Simulation summary

Hf₂Te in P4/nmm, tetragonal, (001) facet, slab: large; learned potential, on a structure that it relaxed and DFT didn't; chlorine adsorption energy predicted by a machine-learning interatomic potential on a structure optimised by the potential rather than by DFT: -0.72 eV